With r2SCAN+U, we obtain for CsNiPdF5 (space group Imma) a density of 5.07 g/cm³ and an energy above competing phases of -13 meV/atom.

With r2SCAN+rVV10, we obtain for BaBe$_{2}$As$_{2}$ (space group I4/mmm) a density of 5.18 g/cm³ and a cohesive energy of 4.02 eV/atom.

Calculations on Gd$_{2}$AuAs$_{2}$ (space group P6$_{3}$/mmc) with r²SCAN yield a density of 9.43 g/cm³, an energy above competing phases of 126 meV/atom, a cohesive energy of 4.71 eV/atom and a states at Fermi level of 0.44 per eV per atom.

With r²SCAN, we obtain for BaTiS$_{3}$ (space group P6$_{3}$mc) a density of 3.99 g/cm³, an energy above competing phases of 8 meV/atom and a cohesive energy of 5.06 eV/atom.